DFT results

oxygen on a monolayer of Co on Os(0001) at -3% strain / r2SCAN (VASP, four layers) (remark: may be unconverged) / change in work function at 1/4 ML: 0.55 eV
oxygen on -2%-strained Re_ML/Cu/Pd(111) / r2SCAN (our DFT code) (remark: may be unconverged) / change in work function at 1/4 ML: -0.14 eV
oxygen on a monolayer of Tc on Au(111) / the mean of r2SCAN and BEEF-vdW (remark: may be unconverged) / change in work function at 1/4 ML: -0.28 eV
oxygen on a monolayer of Re on Pt on Re(0001) at +1% strain / r2SCAN (our DFT code) (remark: may be unconverged) / change in work function at 1/4 ML: -0.08 eV
oxygen on W_ML/Re(0001) / HSE06 (VASP) (remark: may be unconverged) / change in work function at 1/4 ML: -0.02 eV
oxygen on a monolayer of Ni on Zn on Ni(111) at +2% strain / r2SCAN (our DFT code) (remark: may be unconverged) / change in work function at 1/4 ML: 0.52 eV